Calculated properties

Task: estimate the DFT (PBEsol) result for TiReTc in P-3m1.
Answer: formation enthalpy -0.39 eV per atom

Task: estimate the r2SCAN meta-GGA result for BaHf2SnO6 in R3m.
Answer: ρ_calc 8.08 g/cc, energy above the lowest-energy combination of other phases 87 meV per atom and E_coh 6.67 eV per atom